Compound & Symmetry & System & Method & Remark & Result \\
\hline
Sc2Zr3C4 (001) surface & C2/m & 14.1 Å film & vdW-DF3-opt2 & - & theoretical electronic band gap 0.00 eV \\
Cd4ZnTe5 & I-4m2 & neutral Cd vacancy (site 2 of 2), 30-atom cell & GGA-PBEsol & doubtful: the moment doesn't fit the electron count, so bands are partly filled on this k-mesh & net magnetic moment of the simulation cell (spin only) 1.048 μB; largest single-site spin moment (m_max) 0.092 μB \\
In3Te (110) surface & P4/mmm & 5.6 Å film & HSE06 & doubtful: it includes the strain energy of another functional's geometry & γ_surf 0.27 J m-2 \\
Sr3PdSn3Bi2 & - & film with its surfaces parallel to the (10-10) planes, about 14 Å thick (on the ordered crystal's own axes), with Ba for the outermost Sr & r²SCAN & - & near-Fermi-level density of states (DOS, window half-width ≈ 0.2 eV) 0.315 states/eV per atom \\
KPtO6I & P312 & - & HSE06 & - & unit cell dimension a 5.160 angstrom; c-axis length 6.073 angstrom; calculated density 5.420 g cm⁻³; average distance from each atom to its closest neighbor 2.001 angstrom; shortest interatomic distance 1.894 angstrom \\
RuPtGa2 & P4/mmm & neutral Ga-on-Ru antisite defect, 32-atom cell & TASK & doubtful: the average over energy may be far from the value at the Fermi level itself, and can even change the other way & near-Fermi-level density of states (DOS, window half-width ≈ 0.4 eV) 0.309 states/eV per atom \\
BeP2 & P41212 & Li substituting for Be, 1 in 16 & HSE06 & - & theoretical maximum gap around the Fermi energy 1.497 eV; theoretical highest occupied to lowest unoccupied eigenvalue gap 0.000 eV \\
Ta3NbC2N2 & P-6m2 & - & HSE06 & - & near-Fermi-level density of states (DOS, window half-width ≈ 0.4 eV) 0.418 states/eV per atom \\
Pt2Te (10-10) surface & P63/mmc & 13.5 Å film & r²SCAN & doubtful & near-Fermi-level density of states (DOS, window half-width ≈ 0.2 eV) 0.554 states/eV per atom \\
Cd5ZnTe6 & R3 & substitutional Cl on the Te site (site 3 of 4), 1 in 12 & HSE06 & doubtful & theoretical maximum gap around the Fermi energy 1.302 eV \\
TaTi2Si3 (100) surface & P2/m & 5.6 Å film & r2SCAN+SOC & - & electron work function 3.51 eV \\
BiBO3 & P21/c & - & HSE12s & - & theoretical maximum gap around the Fermi energy 4.497 eV; theoretical highest occupied to lowest unoccupied eigenvalue gap 4.497 eV \\